DFT results

According to HSE06, an Au-on-Cu substitution (AuCu) in cuprite (cuprous oxide) (using elemental reference phases for the atomic chemical potentials) (remark: not checked against measurements) has a defect formation energy at mid-gap of 1.08 eV, a q minimizing the formation energy E_f(q) at E_F = E_g/2 above the VBM of 0.00 e and a charge-state 0 formation energy (E_F at the VB maximum) of 1.08 eV. According to r²SCAN+rVV10 with HSE06 band edges, interstitial Mg in zinc-blende InAs (space group F-43m) (with the pure elements as reservoirs) (remark: a lower state may be missing; not checked against measurements) has a defect formation energy at mid-gap of -0.50 eV and a q minimizing the formation energy E_f(q) at E_F = E_g/2 above the VBM of 2 e.